1. Ag$_{5}$GaSn intermetallic (space group C2/c, #15): r2SCAN DOS(E$_{F}$) 0.27 per eV per atom
2. Ca2MnIr2 (space group C2/c): r2SCAN DOS(E$_{F}$) 0.70 per eV per atom
3. Ca$_{2}$Ni$_{16}$Zn intermetallic (space group R3m, #160): r2SCAN DOS(E$_{F}$) 0.96 per eV per atom
4. Y7Fe2Se2 (space group Imm2): r2SCAN DOS(E$_{F}$) 0.42 per eV per atom
5. LaIrCuIn$_{5}$ intermetallic (space group Imm2, #44): r2SCAN DOS(E$_{F}$) 0.39 per eV per atom
6. orthorhombic La-123: r2SCAN DOS(E$_{F}$) 0.23 per eV per atom
7. Zr2Pd4Al3 (space group C2/m): r2SCAN DOS(E$_{F}$) 0.48 per eV per atom
8. ScW$_{2}$Mo$_{3}$ intermetallic (space group P4/mmm, #123): r2SCAN DOS(E$_{F}$) 0.72 per eV per atom
9. calcium yttrium cobalt silicide CaYCo$_{2}$Si$_{4}$ (space group Amm2, #38): r2SCAN DOS(E$_{F}$) 0.51 per eV per atom
10. lanthanum cadmium tin hydride LaCdSnH (space group P4/nmm, #129): r2SCAN DOS(E$_{F}$) 0.070 per eV per atom
11. Ba$_{3}$Ce$_{2}$ThBi$_{6}$ intermetallic (space group C2/m, #12): r2SCAN+rVV10 DOS(E$_{F}$) 0.29 per eV per atom
12. Y6Fe2Pd (space group Immm): r2SCAN DOS(E$_{F}$) 0.81 per eV per atom
13. TiV$_{8}$ intermetallic (space group I4/mmm, #139): r2SCAN DOS(E$_{F}$) 1.11 per eV per atom
14. cobalt iron rhodium selenide Co$_{2}$FeRhSe$_{6}$ (space group R3, #146): r2SCAN DOS(E$_{F}$) 0.25 per eV per atom
15. titanium vanadium boride Ti$_{2}$VB$_{4}$ (space group Immm, #71): r2SCAN DOS(E$_{F}$) 0.35 per eV per atom
16. Fe$_{3}$Rh$_{12}$Cu intermetallic (space group P4/mmm, #123): r2SCAN DOS(E$_{F}$) 0.88 per eV per atom
17. Co$_{5}$RhAl$_{6}$ intermetallic (space group Cmmm, #65): r2SCAN DOS(E$_{F}$) 0.19 per eV per atom
18. V3Cr4Mn (space group P4/mmm): r2SCAN DOS(E$_{F}$) 0.66 per eV per atom
19. CoNi$_{4}$Zn intermetallic (space group P4/mmm, #123): r2SCAN DOS(E$_{F}$) 0.77 per eV per atom
20. IrZn$_{15}$ intermetallic (space group P$\bar{6}$m2, #187): r2SCAN DOS(E$_{F}$) 0.21 per eV per atom
21. Hf6FeZn2 (space group P-62m): r2SCAN DOS(E$_{F}$) 1.09 per eV per atom
22. ErCoGa intermetallic (space group Pnma, #62): r2SCAN DOS(E$_{F}$) 0.61 per eV per atom
23. yttrium scandium zirconium arsenide YScZr$_{2}$As$_{4}$ (space group P2/m, #10): r2SCAN DOS(E$_{F}$) 0.44 per eV per atom
24. Y$_{5}$Al$_{3}$ intermetallic (space group I4/mcm, #140): r2SCAN DOS(E$_{F}$) 0.73 per eV per atom